{"formula": "amorphous InGaZnO4 (cooled at 3 K/ps)", "case": "In atom (bonded to 6 O; 3.43 Å from the defect) at an O vacancy (charge +2; the missing O was bonded to 1 In, 1 Ga and 2 Zn; nearest metals Zn at 2.1 Å, Zn at 2.2 Å, Ga at 2.2 Å, In at 2.3 Å and Ga at 2.9 Å)", "xc": "LAK on r2SCAN geometries", "remark": "such values missed their lab check, which had only other elements; a learned potential made the glass", "¹¹⁵In quadrupolar coupling constant C_Q [MHz]": -149}